First-principles data

* Zn4AgSr5 (101) surface (P4/mmm, tetragonal), thickness t = 11.2 Å: SevenNet-l3i5 (machine-learned potential) surface formation energy 0.39 J/m^2
* In4PAs3 (11-20) surface (R-3m, rhombohedral), thickness t = 7.9 Å: DFT (r2SCAN) surface formation energy 0.56 J/m^2
* Al2InPd8 (100) surface (C2/m, monoclinic), thickness t = 19.3 Å: mBEEF (remark: doubtful: it includes the strain energy of another functional's geometry) surface formation energy 1.65 J/m^2
* CsPSSe2 (110) surface (Immm, orthorhombic), thickness t = 22.7 Å: hybrid DFT (HSE06) surface formation energy 0.05 J/m^2